First-principles data

We ran r2SCAN on intermetallic NiPt3Cu2 in P4/mmm, tetragonal and found that its partial DOS of Ni 3d states at EF per eV and Ni atom is 1.06, its partial DOS of Pt 5d states at EF per eV and Pt atom is 0.59 and its partial DOS of Cu 3d states at EF per eV and Cu atom is 0.29.